DFT results

We ran r²SCAN on r²SCAN+rVV10 geometries on a surface Ir atom (bonded to 9 Ir, and to N of the adsorbate; 0.2 Å above the adsorbate-free surface's top heavy atom) beside intact adsorbed NF3 on pristine iridium (111) substrate (coverage 0.98 per nm²) (remark: at best metastable, as a reacted form is lower) and found that its ground-state q_Bader(Ir) is 0.09 e and its q_Bader(Ir) with the core hole (hole charge included) is -0.06 e.